low-density amorphous structure of InGaZnO4 at 5.24 grams per cubic centimetre, Ga atom (bonded to 4 O; 3.40 Å from the defect) at an O vacancy with one H 2.5 Å away (charge -1; as H on metal; the missing O was bonded to 2 In and 2 Zn; the metals nearest to the vacant site are In at 1.7 Å, Zn at 1.8 Å, In at 2.1 Å, Zn at 2.3 Å and Ga at 3.4 Å) by DFT (r2SCAN) (remark: such values missed their lab check; a learned potential made the glass; it may ionize in a larger cell; metals trap two of the electrons, and in HSE06 such forms are almost never as stable as charge +1) -> ⁷¹Ga quadrupolar coupling constant C_Q 24.1 MHz, quadrupolar asymmetry parameter ηQ 0.19
amorphous indium-gallium oxide (1:2 In:Ga), Ga atom (bonded to 4 O; 3.34 Å from the defect) at an O vacancy holding one H (charge +1; as H on metal; the missing O was bonded to 2 Ga; nearest metals Ga at 1.8 Å, Ga at 2.0 Å, Ga at 2.7 Å, In at 3.3 Å and In at 3.6 Å) by LAK on r2SCAN geometries (remark: such values missed their lab check; a learned potential made the glass) -> ⁷¹Ga quadrupolar coupling constant C_Q -14.9 MHz
amorphous In-Ga-Zn-O (In:Ga:Zn = 2:1:1), Ga atom (bonded to 4 O; 3.37 Å from the defect) at an O vacancy holding one H (charge +1; as H on metal; the missing O was bonded to 3 In and 1 Zn; nearest metals In at 2.0 Å, Zn at 2.0 Å, In at 2.3 Å, In at 2.4 Å and Ga at 3.2 Å) by LAK on r2SCAN geometries (remark: such values missed their lab check; a learned potential made the glass) -> ⁷¹Ga quadrupolar coupling constant C_Q 17.9 MHz
amorphous In-Ga-Zn-O (In:Ga:Zn = 1:4:1), Ga atom (bonded to 4 O; 3.68 Å from the defect) at interstitial H (charge -1; as H on metal; nearest metals Ga at 1.6 Å, Zn at 2.4 Å, Ga at 2.8 Å, Zn at 2.9 Å and Ga at 3.0 Å) by HSE06 on r2SCAN geometries (remark: such values missed their lab check; a learned potential made the glass; usually not the lowest form at this charge) -> ⁷¹Ga quadrupolar coupling constant C_Q 13.0 MHz
amorphous Ga-Zn oxide (Ga:Zn = 2:1), Ga atom (neighbours O at 1.90, 1.91, 1.98 and 1.98 Å; H at 1.59 Å; nearest metal Ga at 2.89 Å; 1.59 Å from the defect) at interstitial H (charge -1; as H on metal; nearest metals Ga at 1.6 Å, Ga at 2.5 Å, Zn at 2.6 Å, Ga at 2.9 Å and Ga at 3.1 Å) by LAK on r2SCAN geometries (remark: such values missed their lab check; a learned potential made the glass; usually not the lowest form at this charge) -> ⁷¹Ga quadrupolar coupling constant C_Q -21.8 MHz, quadrupolar asymmetry parameter ηQ 0.61
amorphous gallium-zinc oxide (5:1 Ga:Zn), Ga atom (bonded to 4 O; 3.50 Å from the defect) at an O vacancy (charge 0; the missing O was bonded to 2 Ga and 1 Zn; nearest metals Ga at 1.6 Å, Ga at 1.7 Å, Zn at 2.6 Å, Ga at 3.0 Å and Ga at 3.3 Å) by HSE06 on r2SCAN geometries (remark: such values missed their lab check; a learned potential made the glass) -> ⁷¹Ga quadrupolar coupling constant C_Q -8.0 MHz
amorphous form of Ga2O3, Ga atom (bonded to 5 O; 3.65 Å from the defect) at an O vacancy holding two H (charge 0; as two H on metals; the missing O was bonded to 3 Ga; nearest metals Ga at 1.8 Å, Ga at 1.9 Å, Ga at 2.0 Å, Ga at 2.8 Å and Ga at 3.2 Å) by LAK on r2SCAN geometries (remark: such values missed their lab check; a learned potential made the glass; the sign means little, as η is near 1) -> ⁷¹Ga quadrupolar coupling constant C_Q 18.3 MHz
amorphous Ga-Zn oxide (Ga:Zn = 1:5), Ga atom (bonded to 4 O; 2.49 Å from the defect) at an O vacancy (charge +2; the missing O was bonded to 1 Ga and 3 Zn; nearest metals Zn at 1.8 Å, Zn at 2.1 Å, Zn at 2.3 Å, Ga at 2.5 Å and Zn at 3.2 Å) by DFT (r2SCAN) (remark: such values missed their lab check; a learned potential made the glass) -> ⁷¹Ga quadrupolar coupling constant C_Q 18.1 MHz, quadrupolar asymmetry parameter ηQ 0.54
amorphous In-Ga-Zn oxide (In:Ga:Zn = 1:3:2), Ga atom (bonded to 4 O at 1.80 to 1.91 Å), defect-free, quenched sample 8 by DFT (r2SCAN) (remark: such values missed their lab check; a learned potential made the glass) -> ⁷¹Ga quadrupolar coupling constant C_Q 21.3 MHz, quadrupolar asymmetry parameter ηQ 0.46
amorphous gallium-zinc oxide (1:2 Ga:Zn), Ga atom (bonded to 4 O; 3.78 Å from the defect) at an O vacancy holding one H (charge -1; as H on metal; the missing O was bonded to 3 Ga; nearest metals Ga at 1.5 Å, Ga at 1.9 Å, Ga at 2.0 Å, Zn at 2.5 Å and Zn at 3.4 Å) by HSE06 on r2SCAN geometries (remark: such values missed their lab check; a learned potential made the glass; it may ionize in a larger cell; metals trap two of the electrons, and in HSE06 such forms are almost never as stable as charge +1) -> ⁷¹Ga quadrupolar coupling constant C_Q -19.8 MHz
amorphous gallium-zinc oxide (1:1 Ga:Zn), Ga atom (bonded to 4 O; 3.63 Å from the defect) at an O vacancy holding one H (charge +1; as H on metal; the missing O was bonded to 1 Ga and 2 Zn; nearest metals Zn at 2.0 Å, Ga at 2.1 Å, Zn at 2.3 Å, Ga at 2.9 Å and Ga at 3.2 Å) by DFT (r2SCAN) (remark: such values missed their lab check; a learned potential made the glass) -> ⁷¹Ga quadrupolar coupling constant C_Q 11.2 MHz, quadrupolar asymmetry parameter ηQ 0.35
amorphous In-Ga-Zn-O (In:Ga:Zn = 2:3:1), Ga atom (bonded to 4 O; 3.59 Å from the defect) at an O vacancy holding one H (charge -1; as H on metal; the missing O was bonded to 2 In and 2 Ga; nearest metals In at 1.6 Å, In at 2.1 Å, Ga at 2.2 Å, Ga at 2.3 Å and Zn at 3.4 Å) by DFT (r2SCAN) (remark: such values missed their lab check; a learned potential made the glass; metals trap two of the electrons, and in HSE06 such forms are almost never as stable as charge +1) -> ⁷¹Ga quadrupolar coupling constant C_Q 13.5 MHz, quadrupolar asymmetry parameter ηQ 0.82
amorphous indium-gallium oxide (1:1 In:Ga), Ga atom (bonded to 4 O; 3.81 Å from the defect) at an O vacancy holding one H (charge -1; as H on metal; the missing O was bonded to 1 In and 2 Ga; nearest metals Ga at 1.7 Å, In at 2.0 Å, Ga at 3.0 Å, Ga at 3.5 Å and Ga at 3.5 Å) by HSE06 on r2SCAN geometries (remark: such values missed their lab check; a learned potential made the glass; it may ionize in a larger cell; metals trap two of the electrons, and in HSE06 such forms are almost never as stable as charge +1; includes a lasting rearrangement of the glass) -> ⁷¹Ga quadrupolar coupling constant C_Q -23.5 MHz
amorphous In-Ga oxide (In:Ga = 1:5), Ga atom (neighbours O at 1.83, 1.84 and 1.87 Å; H at 1.62 Å; nearest metal Ga at 3.08 Å; 1.62 Å from the defect) at interstitial H (charge -1; as H on metal; nearest metals Ga at 1.6 Å, In at 2.0 Å, In at 3.3 Å, Ga at 3.4 Å and Ga at 3.5 Å) by LAK on r2SCAN geometries (remark: such values missed their lab check; a learned potential made the glass; usually not the lowest form at this charge; the sign means little, as η is near 1) -> ⁷¹Ga quadrupolar coupling constant C_Q 8.9 MHz, quadrupolar asymmetry parameter ηQ 0.93
amorphous In-Ga-Zn-O (In:Ga:Zn = 2:1:3), Ga atom (bonded to 4 O; 3.38 Å from the defect) at an O vacancy (charge 0; the missing O was bonded to 1 In, 1 Ga and 1 Zn; nearest metals Ga at 1.7 Å, Zn at 1.7 Å, In at 2.2 Å, In at 3.0 Å and Zn at 3.3 Å) by DFT (r2SCAN) (remark: such values missed their lab check; a learned potential made the glass) -> ⁷¹Ga quadrupolar coupling constant C_Q 18.6 MHz, quadrupolar asymmetry parameter ηQ 0.88
amorphous In-Ga-Zn-O (In:Ga:Zn = 1:2:1), Ga atom (bonded to 4 O; 3.93 Å from the defect) at an O vacancy with one H 3.3 Å away (charge -1; as H on metal; the missing O was bonded to 2 Ga and 1 Zn; the metals nearest to the vacant site are In at 1.5 Å, Ga at 1.8 Å, Zn at 2.1 Å, In at 3.2 Å and Ga at 3.3 Å) by HSE06 on r2SCAN geometries (remark: such values missed their lab check; a learned potential made the glass; metals trap two of the electrons, and in HSE06 such forms are almost never as stable as charge +1; the sign means little, as η is near 1) -> ⁷¹Ga quadrupolar coupling constant C_Q -12.2 MHz
amorphous In-Ga-Zn-O (In:Ga:Zn = 2:1:2), Ga atom (bonded to 5 O; 3.75 Å from the defect) at an O vacancy (charge 0; the missing O was bonded to 2 In and 1 Zn; nearest metals In at 1.9 Å, Zn at 2.3 Å, Zn at 2.6 Å, In at 2.7 Å and Zn at 3.2 Å) by LAK on r2SCAN geometries (remark: such values missed their lab check; a learned potential made the glass; it may ionize in a larger cell) -> ⁷¹Ga quadrupolar coupling constant C_Q 21.7 MHz
amorphous indium-gallium oxide (2:1 In:Ga), Ga atom (bonded to 5 O at 1.84 to 2.03 Å), defect-free, quenched sample 3 by HSE06 on r2SCAN geometries (remark: such values missed their lab check; a learned potential made the glass) -> ⁷¹Ga quadrupolar coupling constant C_Q -17.1 MHz